Compound & System & Theory & Remark & Result \\
\hline
amorphous In-Ga-Zn oxide (In:Ga:Zn = 1:3:2) & O atom (of a hydroxyl; neighbours Zn at 2.03 Å (which has 5 O), In at 2.11 Å (6 O), Zn at 2.23 Å (6 O); H at 0.967 Å; 0.97 Å from the defect) at interstitial H (charge +1; as a hydroxyl; nearest metals Zn at 2.4 Å, In at 2.4 Å, Zn at 2.5 Å, Zn at 2.7 Å and Zn at 2.7 Å), 1 eV broadening, energy scale calibrated to ZnO's measured peak & LAK with a full core hole on r²SCAN geometries & not checked against measurements; a learned potential made the glass & peak cross-section of the O K-edge absorption (1st of 3 peaks) 1.24 Mb; peak cross-section of the O K-edge absorption (2nd of 3 peaks) 0.98 Mb; peak cross-section of the O K-edge absorption (3rd of 3 peaks) 0.81 Mb \\
substitutional Cl on the O site in amorphous Ga-Zn-O (Ga:Zn = 1:2) & O site originally coordinated by Ga (1.92 Å) and three Zn (1.96, 1.99, 2.09 Å), E_F at the CBM, referenced to ½Cl2 and ½O2 & r2SCAN & a learned potential made the glass; not checked against measurements; one site in one model; in a larger cell the conduction band may take its electrons; includes a lasting rearrangement of the glass & formation energy (charge -1) 2.54 eV \\